Computed values

PBE run on Ga5AlAs6 (space group P3m1), Ti substituting for Ga (site 1 of 5), 1 in 15 finished: lattice parameter a = 4.074 Å, unit-cell edge length c = 20.12 Å, avg. dopant–NN distance (4 neighbors) = 2.509 Å, change in average atomic volume = 0.904 %
PBEsol run on Co2NiCu (space group C2/m) finished: lattice parameter a = 4.248 Å, b = 2.451 Å, unit-cell edge length c = 8.278 Å, mass per unit volume = 9.388 g/cm3, ⟨d_NN⟩ = 2.445 Å, avg. distance from Ni to its 12 NNs = 2.448 Å